First-principles data

compound & symmetry & theory & result \\
\hline
orthorhombic ScHf2Co & Pnma & r2SCAN meta-GGA & absorption cross section per particle volume (C_abs/V) for a small sphere immersed in water, 400 to 700 nm 14 μm²/μm³; absorption cross section per particle volume (C_abs/V) for a small sphere immersed in water, 700 to 1350 nm 4.7 μm²/μm³ \\
orthorhombic Rh2ZnGa & Pmma & r2SCAN meta-GGA & plasma energy ħω_p 5.60 eV; rms Fermi velocity ⟨v_F²⟩^(1/2) 7.60 ×10⁵ m/s; resistivity–mean free path product (ρλ) 12.5 ×10⁻¹⁶ Ω m²; lowest plasma frequency ωp 5.32 eV; ħω_p (max) 5.81 eV; best-axis ρλ 11.3 ×10⁻¹⁶ Ω m² \\
orthorhombic BaFe3Sn6 & Cmcm & r2SCAN meta-GGA & maximum spin moment within an atomic sphere 2.49 Bohr magnetons; energy change from the most favourable altermagnetic order to the most favourable competing order -152 meV per magnetic atom \\
Yb2Cu2In & P4/mbm & r2SCAN meta-GGA & bulk elastic modulus 61 GPa \\
orthorhombic Sr2Zn3Ga5 & Ibam & r2SCAN meta-GGA & width of the energy range where the principal components of Re ε differ in sign 0.00 eV; average interband ε₂ between 800 and 2500 nm 24 \\
rhombohedral PuSe & R-3m & r2SCAN meta-GGA & width of the energy range where the principal components of Re ε differ in sign 0.00 eV; average interband ε₂ between 800 and 2500 nm 28 \\
orthorhombic HfTi2N3 & Immm & r2SCAN meta-GGA & density of electronic states at εF 0.40 per eV per atom \\
orthorhombic Zn2AlO2N & Cmc2_1 & r2SCAN meta-GGA & stiffness coefficient c11 264 GPa; stiffness coefficient c12 123 GPa; stiffness coefficient c13 101 GPa; stiffness coefficient c22 268 GPa; stiffness coefficient c23 101 GPa; stiffness coefficient c33 289 GPa \\
orthorhombic YMg5Ni & Cmcm & r2SCAN meta-GGA & mean Bader basin volume V_Bader of Y 19.2 Å³; mean Bader basin volume V_Bader of Mg 17.1 Å³; mean Bader basin volume V_Bader of Ni 44.3 Å³ \\
Sn2SbSe6 & C2/m & r2SCAN+rVV10 & zz component of the Sn electric-field-gradient tensor in its principal axis system 0.93 ×10²¹ V/m²; η of the EFG at Sn 0.14; zz component of the Sb electric-field-gradient tensor in its principal axis system -1.46 ×10²¹ V/m²; η of the EFG at Sb 0.72; magnitude of CQ(Sb) 19.1 MHz; highest pure quadrupole resonance frequency of antimony 5.29 MHz \\
Ag2FeF5 & Immm & HSE06 hybrid DFT & computed bandgap 3.41 eV \\
GeTaTe6 & C2/m & r2SCAN+rVV10 & avg. Bader charge (Ge) 0.24 e; avg. Bader charge (Ta) 1.39 e; avg. Bader charge (Te) -0.27 e \\
Ba3Cr2TaO9 & Ama2 & r2SCAN+U & Cr-projected spin moment magnitude from a calculation with spin-orbit coupling 2.09 Bohr magnetons \\
orthorhombic KH5 & Imm2 & r2SCAN meta-GGA & me* 0.55 m_0 \\
tetragonal La2Pd4GeSb3 & P-4m2 & r2SCAN meta-GGA & 4s orbital population per Ge atom (occupied states) 1.6; centroid of the occupied Ge 4s PDOS (EF = 0) -8.28 eV; 4p orbital population per Ge atom (occupied states) 2.7; centroid of the occupied Ge 4p PDOS (EF = 0) -3.20 eV; 5s orbital population per Sb atom (occupied states) 1.5; centroid of the occupied Sb 5s PDOS (EF = 0) -9.99 eV \\
tetragonal SrCuSb & I4_1md & r2SCAN+rVV10 & 3d orbital population per Cu atom (occupied states) 9.8; centroid of the occupied Cu 3d PDOS (EF = 0) -3.06 eV; 5s orbital population per Sb atom (occupied states) 1.7; centroid of the occupied Sb 5s PDOS (EF = 0) -9.59 eV; 5p orbital population per Sb atom (occupied states) 4.6; centroid of the occupied Sb 5p PDOS (EF = 0) -2.58 eV \\